Computed values

Cu2CdSiS4 (Pmn21), at 5 GPa by hybrid DFT (HSE06) -> theoretical lowest direct band-gap energy E_dir 2.554 eV; vs experiment: Cu2CdSiS4 (orthorhombic, Pmn21) at ambient pressure: band gap 2.45 eV
Se1 Te1 Zn2 (R3m) by r2SCAN+rVV10 -> theoretical lowest direct band-gap energy E_dir 1.040 eV; vs experiment: ZnSe0.5Te0.5 (alloy, F-43m): band gap 2.3 eV
Al1 As1 P1 Tl1 (P3m1), on the lattice of InAlPAs by r2SCAN+rVV10+SOC -> theoretical lowest direct band-gap energy E_dir 0.176 eV
Ag1 Cl6 Rb1 Sn1 (P312), on the lattice of CsAgSnCl6 by hybrid DFT (HSE06) -> theoretical lowest direct band-gap energy E_dir 3.452 eV
Bi4 Cd1 Sr4 Zn1 (Cm), +2.4% biaxial strain in the (001) plane by PBE0 (remark: doubtful) -> theoretical lowest direct band-gap energy E_dir 0.842 eV
Cu2 Hg1 In2 Se5 (Cm) by SCAN0 -> theoretical lowest direct band-gap energy E_dir 1.118 eV
Hf2 O7 Sc2 (C2/m) by evGW@r2SCAN -> theoretical lowest direct band-gap energy E_dir 6.846 eV
C1 In2 S1 (I-42d) by hybrid DFT (HSE06) -> theoretical lowest direct band-gap energy E_dir 1.468 eV
rock-salt MgSe (Fm-3m), +3.6% shear strain between [110] and [001] by HSE03 -> theoretical lowest direct band-gap energy E_dir 3.171 eV, E(ε) − E(0) 3.812 meV/atom, τ 1.675 GPa; vs experiment: unstrained MgSe (zinc blende, F-43m): band gap 4.05 eV (300 K)
WMo2Se2Te4 (P3m1), +1% biaxial strain in the (0001) plane by SCAN+rVV10 -> theoretical lowest direct band-gap energy E_dir 0.517 eV
Mg2 Pb2 S3 Se1 (R-3m) by mBEEF -> theoretical lowest direct band-gap energy E_dir 1.744 eV
La1 O6 Ta1 Ti1 (P-31c), +1% biaxial strain in the (0001) plane by rSCAN -> theoretical lowest direct band-gap energy E_dir 3.953 eV